Calculations on the gas-phase dissociative electron attachment e⁻ + Rh(thd)(CO) → Rh(thd)⁻ + CO (thd: 2,2,6,6-tetramethyl-3,5-heptanedionato) with PBE0-D3(BJ)//ωB97X-D3(BJ) (remark: not checked against measurements; a ground state's spin is unsure) yield a 0 K thermochemical threshold energy of 1.71 eV.